Calculated properties

low-density a-InGaZnO4 model with ρ = 4.75 g·cm⁻³, 13 O atoms (those within 4 Å of the defect) at an O vacancy (charge 0; the missing O was bonded to 2 In, 1 Ga and 1 Zn; nearest metals Zn at 1.8 Å, Ga at 1.9 Å, In at 2.6 Å, In at 2.6 Å and Ga at 3.3 Å); DFT (r2SCAN) (remark: not checked against measurements; a learned potential made the glass); site-averaged initial-state O 1s CLBE shift relative to the same sites without the defect: 0.08 eV